First-principles data

formula	space group	system	theory	remark	result
CoSi2	Fm-3m, no. 225	unsupported (111) film with a thickness of 1.23 nm, made, 12-atomic-layer slab, both surfaces Si-terminated, unrelaxed spacing of 0.77 Å to the subsurface Co layer, ordered O adlayer (8.2 atoms/nm²) on the top surface, T = 300 K, transport along [10-1]	PBEsol on rescaled r2SCAN geometries	not checked against measurements	ballistic electrical conductance per unit width with a rigid -0.2 eV shift of the Fermi level 12.5 G₀/nm; ballistic electrical conductance per unit width with a rigid -0.1 eV shift of the Fermi level 12.3 G₀/nm; ballistic electrical conductance per unit width with a rigid +0.1 eV shift of the Fermi level 11.9 G₀/nm; ballistic electrical conductance per unit width with a rigid +0.2 eV shift of the Fermi level 10.8 G₀/nm
gas-phase reaction InCl2(StBu) → InCl2(SH) + Me2C=CH2	-	-	transition-state theory on r2SCAN-D4//PBE0-D3(BJ)	not checked against measurements	log10[k∞(200 °C)/s⁻¹] -5.1; log10[k∞(300 °C)/s⁻¹] -1.7; log10[k∞(400 °C)/s⁻¹] 0.8
single N2 molecule on freestanding graphene with a pore formed by removing two fused rings (ten carbons) and capping each of the 8 edge atoms with one H	-	at the penetration transition state	r2SCAN+rVV10	-	largest harmonic wavenumber from the guest-only partial Hessian (sheet frozen) 2451 cm^-1; wavenumber of the guest's 2nd highest vibration in the harmonic approximation (sheet immobilised) 167 cm^-1; fixed-sheet ν̃_harm of the 3rd highest guest mode 115 cm^-1
ligand redistribution ScBr3(g) + BH3(g) → ScHBr2(g) + BH2Br(g)	-	-	collision-limit rate theory on ωB97M-V//ωB97X-D3(BJ)	not checked against measurements; no saddle was found, and the real rate may be far lower; the pair may be trapped as a complex	log10 per-collision reaction probability (upper bound, 100 °C, high-pressure limit) -16.4; log10 per-collision reaction probability (upper bound, 200 °C, high-pressure limit) -12.6; log10 per-collision reaction probability (upper bound, 300 °C, high-pressure limit) -10.1; log10 per-collision reaction probability (upper bound, 400 °C, high-pressure limit) -8.4
amorphous Al2O3 with 7.2 OH per nm²	-	etch step *Al + *OH + HBr(g) → *Al-Br + H2O(g) (HBr turning OH into H2O), 1.11 nm² cell	rev-vdW-DF2//r2SCAN+rVV10	not checked against measurements; one patch of a glass that a learned potential made; the surface is metastable, as it has a lower form	adsorption energy before reaction (negative if bound) -0.47 eV; best-site net reaction energy including product desorption, relative to the separated reactants -0.46 eV
H_i defect in amorphous In-Ga-Zn oxide, cation ratio In:Ga:Zn = 1:4:1	-	sample #3, 174 atoms	DD-PBE0	a learned potential made the glass; not checked against measurements	depth of the (+1/-1) level below the conduction band edge with each charge state at its most stable site and only the hydride counted at -1 0.20 eV; defect level +1/-1 below E_C (positive = below the CBM), with each charge state at its minimum-energy site 0.27 eV
amorphous phase of InGaZnO4 (270 K/ps quench)	-	O atom (neighbours Ga at 1.87 Å (which has 4 O), Ga at 2.04 Å (5 O), Zn at 2.24 Å (5 O), In at 2.25 Å (6 O), Zn at 2.48 Å (3 O); 3.72 Å from the defect) at an O vacancy (charge 0; the missing O was bonded to 1 In and 2 Zn; nearest metals Zn at 1.4 Å, In at 1.7 Å, Zn at 1.8 Å, In at 3.2 Å and Zn at 3.5 Å)	LAK ΔSCF on r2SCAN geometries	not checked against measurements; a learned potential made the glass; the structure isn't a minimum in HSE06	ΔBE(O 1s) relative to the O mean in the defect-free film 0.36 eV
adsorbate-free Ru (0001) facet	-	surface Ru atom (bonded to 9 Ru, and to S of the adsorbate; level with the adsorbate-free surface's top heavy atom; one of 2 alike) beside intact adsorbed HexSH, adsorbed at a surface density of 0.99 × 10¹⁴ per cm²	RPBE ΔSCF on r2SCAN+rVV10 geometries	its lab check passed, but had no case like this; at best metastable, as a reacted form is lower	Fermi-referenced Ru 3d5/2 XPS binding energy calibrated to a single measured peak 279.76 eV; Ru 3d5/2 binding energy shift relative to the substrate peak -0.24 eV
Mo(110)-(2×1) with 0.5 ML of O in threefold hollow sites	-	surface O atom (bonded to 3 Mo, and to Mo of the adsorbate; 0.1 Å above the adsorbate-free surface's top heavy atom) beside reacted MoF6 (split into F4Mo (on Mo and O) and 2 × F (on Mo)), adsorbed at a surface density of 0.89 × 10¹⁴ per cm²	r2SCAN ΔSCF on r2SCAN+rVV10 geometries	its lab check passed, but had no case like this; other products may be lower	Fermi-referenced O 1s XPS binding energy calibrated to a single measured peak 530.95 eV
gaseous GaMe(NMe3)	-	name: methyl(trimethylamine)gallium	B2GP-PLYP-D3(BJ)//ωB97X-D3(BJ)	not checked against measurements	first vertical ionization energy 6.80 eV; adiabatic ionisation energy 6.28 eV
W adatom on free-standing O-doped 1H-WS2 monolayer (one upper-face S replaced by O)	-	adsorbed from above, 81-atom sheet supercell	HSE06+rVV10 on r2SCAN+rVV10 geometries	-	highest occupied level relative to vacuum on the atom side -4.80 eV; lowest unoccupied eigenvalue aligned to the electrostatic vacuum potential on the atom's side -4.01 eV
Si(110):H (one H per top Si atom) after 4.8 nm⁻² of the H is displaced by F	-	1.25 nm² surface cell	r2SCAN+rVV10	-	mean net atomic charge (Bader) of added F with 1 Si neighbors -0.88 e; average F–Si distance for added F with 1 bonded Si neighbours 1.615 angstrom